| Compound | Symmetry | System | Functional | Remark | Result |
|---|---|---|---|---|---|
| rutile titanium dioxide | - | Cu at the Ti position, charge -1, spin 1, about D2h symmetry, nucleus: Ti with 6 O at 1.92 to 2.04 Å, 3.52 Å from the atom with the most spin, mean of 4 alike | r2SCAN on HSE06 geometries | - | local spin population from Voronoi analysis 0.002 electrons |
| quartz (silica) | P3221, #154 | C at the O position, charge +1, spin 1/2, about C1 symmetry, nucleus: Si with 4 O at 1.59 to 1.64 Å, 4.24 Å from the atom with the most spin | PBEsol on HSE06 geometries | this charge is never the stable one | local spin population from Voronoi analysis 0.003 electrons |
| diamond cubic silicon | - | Ti interstitial, charge +1, spin 3/2, about Td symmetry, nucleus: Si with 4 Si at 2.36 Å, 6.1 Å from the atom with the most spin, mean of 24 alike | r2SCAN on HSE06 geometries | - | local spin population from Voronoi analysis 0.008 electrons |
| m-hafnium oxide | - | C at the O position next to a H interstitial, charge 0, spin 1/2, on the O site with 3 Hf at a mean 2.08 Å, about C1 symmetry, nucleus: Hf with 6 O at 2.08 to 2.21 Å, 1 C at 2.18 Å and 1 H at 2.24 Å, 2.18 Å from the atom with the most spin | HSE | this charge is never the stable one | local spin population from Voronoi analysis 0.015 electrons; l = 0 projected spin population in the atom's PAW sphere 0.001 electrons; integrated p spin density inside the atomic PAW sphere 0.002 electrons; integrated d spin density inside the atomic PAW sphere 0.007 electrons |